compound	symmetry	case	method	result	measured
orthorhombic tridymite (silica)	#20	(110)-oriented surface, thickness t = 4.4 Å	non-SCC DFTB (tight binding)	surface energy per unit area 0.71 J/m2	SiO2 (amorphous): mean surface energy 0.259 J/m² (296 K, heat of solution)
Sr2GaTaO6	I4/m	Cl substituting for O (6-fold site), 1 in 24	r²SCAN	maximum spin magnetic moment on a single atom 0.320 μ_B	-